Q: What does GGA-PBEsol give for a (110)-oriented surface of molybdenum mononitride (I4/mmm) (4.0 Å thick film)?
A: The work function is 3.7 eV.
Experiment gives MoN (phase not stated) a work function of 5.33 eV (capacitor top electrode material).

Task: estimate the LDA result for a two-dimensional (2D) nanosheet of Fe6SSe5 (Pm) (1L) (remark: doubtful).
Answer: work function 4.3 eV

Q: What does GGA-PBE give for a (11-20)-oriented surface of Zr2Hf2N3 (R3m) (8.0 Å thick film)?
A: The work function is 3.4 eV.

Q: What does GGA-PBE give for a (001)-oriented surface of BeAu (P213) (9.3 Å thick film)?
A: The work function is 4.2 eV.

Task: estimate the GGA-PBEsol result for a (10-10)-oriented surface of ε-tantalum nitride (P-62m) (12.0 Å thick film).
Answer: work function 4.4 eV
In the lab, TaN (phase not stated) shows a work function of 4.3 eV (film, approximate, gate metal).

Q: What does GGA-PBE give for a (010)-oriented surface of Pd3Pt2 (Immm) (7.9 Å thick film)?
A: The work function is 5.3 eV.

Q: What does GGA-PBE give for a (100)-oriented surface of Ni2SrGe2 (I4/mmm) (6.3 Å thick film)?
A: The work function is 3.7 eV.

Q: What does HSE06+D3(BJ) give for a (10-10)-oriented surface of zinc germanium nitride (R-3m) (5.1 Å thick film)?
A: The work function is 5.7 eV.